DFT results

According to DFT (r2SCAN), hexagonal Sc3PdIn3Ge2 (P-62m) has a reflectance (450 nm) of 52 %, a reflectance (550 nm) of 49 %, a reflectance (633 nm) of 52 % and a reflectance (650 nm) of 53 %.

At the r2SCAN+U level, monoclinic Y5Mo2O12 (C2/m) shows a bulk modulus of 171 GPa.